gaseous Ni(CO)3(SMe2)⁺, doublet, cation of: tricarbonyl(dimethyl sulfide)nickel; ωB97X-D3(BJ); Hirshfeld charge on the Ni atom: 0.08 e; least positive Hirshfeld charge on one carbonyl ligand: 0.17 e; most positive Hirshfeld charge on one carbonyl ligand: 0.20 e; Hirshfeld charge on the dimethyl sulfide ligand: 0.39 e; Hirshfeld spin population on the Ni atom: 0.88; lowest Hirshfeld spin population on one carbonyl ligand: 0.01
gaseous NiF(dmap), name: (1-dimethylamino-2-propoxo)fluoronickel; ωB97X-D3(BJ); Hirshfeld charge on the Ni atom: 0.40 e; Hirshfeld charge on the F atom: -0.38 e; Hirshfeld charge on the 1-dimethylamino-2-propoxo ligand: -0.02 e; Hirshfeld spin population on the Ni atom: 1.65; Hirshfeld spin population on the F atom: 0.09; Hirshfeld spin population on the 1-dimethylamino-2-propoxo ligand: 0.27
gaseous NiH(acac)⁻, doublet, anion of: (acetylacetonato)hydridonickel; ωB97X-D3(BJ); Hirshfeld charge on the Ni atom: -0.19 e; Hirshfeld charge on the lone H on the central Ni: -0.27 e; Hirshfeld charge on the acetylacetonato ligand: -0.54 e; Hirshfeld spin population on the Ni atom: 0.97; Hirshfeld spin population on the lone H on the central Ni: 0.01; Hirshfeld spin population on the acetylacetonato ligand: 0.03
gaseous Ni(CO)⁺, doublet, cation of: carbonylnickel; ωB97X-D3(BJ); Hirshfeld charge on the Ni atom: 0.72 e; Hirshfeld charge on the carbonyl ligand: 0.28 e; Hirshfeld spin population on the Ni atom: 0.98; Hirshfeld spin population on the carbonyl ligand: 0.02
gaseous NiCl2(C2H4)⁺, doublet, rearranged, cation of: dichloro(ethylene)nickel; ωB97X-D3(BJ); Hirshfeld charge on the Ni atom: 0.42 e; least positive Hirshfeld charge on one Cl atom: -0.04 e; most positive Hirshfeld charge on one Cl atom: 0.21 e; Hirshfeld spin population on the Ni atom: 1.10; lowest Hirshfeld spin population on one Cl atom: 0.00; highest Hirshfeld spin population on one Cl atom: 0.14
gaseous Ni(OMe)⁺, triplet, cation of: methoxonickel; ωB97X-D3(BJ); Hirshfeld charge on the Ni atom: 0.86 e; Hirshfeld charge on the methoxo ligand: 0.14 e; Hirshfeld spin population on the Ni atom: 1.38; Hirshfeld spin population on the methoxo ligand: 0.62
gaseous NiO⁻, quartet, anion of: nickel monoxide; ωB97X-D3(BJ) (remark: a ground state's spin is unsure); Hirshfeld charge on the Ni atom: -0.44 e; Hirshfeld charge on the O atom: -0.56 e; Hirshfeld spin population on the Ni atom: 2.29; Hirshfeld spin population on the O atom: 0.71
gaseous Ni(EtCp)(OH)⁺, doublet, cation of: (ethylcyclopentadienyl)(hydroxo)nickel; ωB97X-D3(BJ); Hirshfeld charge on the Ni atom: 0.41 e; Hirshfeld charge on the ethylcyclopentadienyl ligand: 0.69 e; Hirshfeld charge on the hydroxo ligand: -0.11 e; Hirshfeld spin population on the Ni atom: 1.08; Hirshfeld spin population on the ethylcyclopentadienyl ligand: -0.33; Hirshfeld spin population on the hydroxo ligand: 0.25
gaseous Ni(N2)⁺, doublet, cation of: (dinitrogen)nickel; ωB97X-D3(BJ); Hirshfeld charge on the Ni atom: 0.75 e; Hirshfeld charge on the dinitrogen ligand: 0.25 e; Hirshfeld spin population on the Ni atom: 0.99; Hirshfeld spin population on the dinitrogen ligand: 0.01
gaseous NiH(dmap)⁻, doublet, anion of: (1-dimethylamino-2-propoxo)hydridonickel; ωB97X-D3(BJ); Hirshfeld charge on the Ni atom: -0.20 e; Hirshfeld charge on the lone H on the central Ni: -0.27 e; Hirshfeld charge on the 1-dimethylamino-2-propoxo ligand: -0.53 e; Hirshfeld spin population on the Ni atom: 0.96; Hirshfeld spin population on the lone H on the central Ni: -0.01; Hirshfeld spin population on the 1-dimethylamino-2-propoxo ligand: 0.04
gaseous NiCp⁻, triplet, anion of: (cyclopentadienyl)nickel; ωB97X-D3(BJ) (remark: a ground state's spin is unsure); Hirshfeld charge on the Ni atom: -0.37 e; Hirshfeld charge on the cyclopentadienyl ligand: -0.63 e; Hirshfeld spin population on the Ni atom: 1.79; Hirshfeld spin population on the cyclopentadienyl ligand: 0.21
gaseous Ni(PF3)⁻, doublet, anion of: (trifluorophosphine)nickel; ωB97X-D3(BJ); Hirshfeld charge on the Ni atom: -0.64 e; Hirshfeld charge on the trifluorophosphine ligand: -0.36 e; Hirshfeld spin population on the Ni atom: 0.96; Hirshfeld spin population on the trifluorophosphine ligand: 0.04
gaseous NiCp2, name: bis(cyclopentadienyl)nickel; ωB97X-D3(BJ); Hirshfeld charge on the Ni atom: 0.23 e; Hirshfeld charge on each cyclopentadienyl ligand: -0.11 e; Hirshfeld spin population on the Ni atom: 1.34; Hirshfeld spin population on each cyclopentadienyl ligand: 0.33
gaseous NiCp(OH)⁻, doublet, anion of: (cyclopentadienyl)(hydroxo)nickel; ωB97X-D3(BJ); Hirshfeld charge on the Ni atom: 0.02 e; Hirshfeld charge on the cyclopentadienyl ligand: -0.60 e; Hirshfeld charge on the hydroxo ligand: -0.42 e; Hirshfeld spin population on the Ni atom: 0.91; Hirshfeld spin population on the cyclopentadienyl ligand: 0.04; Hirshfeld spin population on the hydroxo ligand: 0.05
gaseous Ni(C2H4)(CO)⁻, doublet, anion of: carbonyl(ethylene)nickel; ωB97X-D3(BJ); Hirshfeld charge on the Ni atom: -0.20 e; Hirshfeld charge on the ethylene ligand: -0.41 e; Hirshfeld charge on the carbonyl ligand: -0.39 e; Hirshfeld spin population on the Ni atom: 0.06; Hirshfeld spin population on the ethylene ligand: 0.48; Hirshfeld spin population on the carbonyl ligand: 0.46
gaseous Ni(vtms)(CO)2⁺, doublet, cation of: dicarbonyl(vinyltrimethylsilane)nickel; ωB97X-D3(BJ); Hirshfeld charge on the Ni atom: 0.23 e; Hirshfeld charge on the vinyltrimethylsilane ligand: 0.37 e; Hirshfeld charge on each carbonyl ligand: 0.19 e; Hirshfeld spin population on the Ni atom: 1.00; Hirshfeld spin population on the vinyltrimethylsilane ligand: 0.02; Hirshfeld spin population on each carbonyl ligand: -0.01